Q: What does r²SCAN give for Al<sub>32</sub>Co<sub>15</sub>Zr<sub>12</sub> in R3m?
A: The total magnetic moment per atom is 0.22 Bohr magnetons per atom.

Q: What does r2SCAN+U give for V<sub>2</sub>O<sub>5</sub> in P2<sub>1</sub>/c?
A: The total magnetic moment per atom is 0.00 Bohr magnetons per atom.

Q: What does r²SCAN give for Ni<sub>12</sub>Co<sub>8</sub>CsN<sub>4</sub> in P4/mmm (remark: the magnetic order is undecided)?
A: The total magnetic moment per atom is 0.94 Bohr magnetons per atom.

Task: estimate the HSE result for Y20Hf9N32 in Cm.
Answer: total magnetic moment per atom 0.00 Bohr magnetons per atom

Q: What does r²SCAN give for LuLi<sub>3</sub>N<sub>2</sub> in Ia-3?
A: The total magnetic moment per atom is 0.00 Bohr magnetons per atom.

Task: estimate the r2SCAN+rVV10 result for Au<sub>3</sub>K<sub>3</sub>Br<sub>8</sub> in C2/c.
Answer: total magnetic moment per atom 0.00 Bohr magnetons per atom

Task: estimate the r2SCANh result for RhAgSe<sub>2</sub> in R3m.
Answer: total magnetic moment per atom 0.00 Bohr magnetons per atom

Task: estimate the r2SCAN+rVV10 result for SnS in Im-3.
Answer: total magnetic moment per atom 0.00 Bohr magnetons per atom

Q: What does revTPSS give for InYb<sub>3</sub>O in Pm-3m?
A: The total magnetic moment per atom is 0.18 Bohr magnetons per atom.

Task: estimate the r²SCAN result for Co<sub>3</sub>Mn<sub>4</sub> in R-3.
Answer: total magnetic moment per atom 1.87 Bohr magnetons per atom

Task: estimate the r²SCAN result for Ta<sub>2</sub>CuO<sub>6</sub> in P1 (remark: the magnetic order is undecided).
Answer: total magnetic moment per atom 0.11 Bohr magnetons per atom

Task: estimate the r2SCAN+rVV10 result for rhombohedral C60 polymer (C).
Answer: total magnetic moment per atom 0.00 Bohr magnetons per atom

Task: estimate the HSEsol result for Ti<sub>3</sub>Sr<sub>4</sub>GeO<sub>12</sub> in P4/m.
Answer: total magnetic moment per atom 0.00 Bohr magnetons per atom

Task: estimate the r²SCAN result for tetragonal GdBe2Ge2 in I4/mmm, no. 139.
Answer: total magnetic moment per atom 0.00 Bohr magnetons per atom

Task: estimate the r²SCAN result for Al<sub>9</sub>Ir<sub>3</sub>Sc<sub>2</sub> in Cmcm.
Answer: total magnetic moment per atom 0.00 Bohr magnetons per atom

Q: What does r²SCAN give for Re7NiSi8 in R3?
A: The total magnetic moment per atom is 0.00 Bohr magnetons per atom.

Task: estimate the r²SCAN result for Hg<sub>2</sub>PtPd in P4/mmm.
Answer: total magnetic moment per atom 0.00 Bohr magnetons per atom

Q: What does r2SCAN+rVV10 give for SrRb<sub>2</sub>B<sub>3</sub>CN<sub>2</sub> in P1?
A: The total magnetic moment per atom is 0.00 Bohr magnetons per atom.

Task: estimate the r2SCAN+rVV10 result for BeF<sub>2</sub> in R-3m.
Answer: total magnetic moment per atom 0.00 Bohr magnetons per atom

Q: What does r²SCAN give for Sc7Co12Ni5 in P-43m?
A: The total magnetic moment per atom is 0.63 Bohr magnetons per atom.

Task: estimate the HSE result for BiCsO<sub>2</sub> in C2/c.
Answer: total magnetic moment per atom 0.00 Bohr magnetons per atom

Task: estimate the r²SCAN result for NiRaC<sub>2</sub> in P4/nmm.
Answer: total magnetic moment per atom 0.00 Bohr magnetons per atom

Task: estimate the HSEsol result for Mg<sub>26</sub>LiSe<sub>26</sub>I in F-43m.
Answer: total magnetic moment per atom 0.00 Bohr magnetons per atom

Task: estimate the r²SCAN result for 3R beta-In<sub>2</sub>Se<sub>3</sub>.
Answer: total magnetic moment per atom 0.00 Bohr magnetons per atom